Computed values

* Au₃AgZn₄ (space group R3̄m), (112̄0)-oriented surface, slab thickness = 6.6 Å: PBEsol surface energy σ 0.98 J/m2